Computed values

F1 Hf1 Rb2 Te2 (P-3m1) was studied in r²SCAN+rVV10, for the best-conducting or the mean polarisation, where its lowest plasmon energy (best-conducting or mean polarization) equals 1.24 eV.